Computed values

At the PET-OMat-S (machine-learned potential) level, PtIrBa6 (space group R-3, #148) shows an elastic modulus C44 of 9.57 GPa, an isotropic Poisson ratio (VRH) of 0.284, a longitudinal wave velocity of the polycrystalline aggregate of 2.420 km s⁻¹, a polycrystalline shear wave velocity of 1.329 km s⁻¹ and a θ_D from elastic constants of 120.4 K.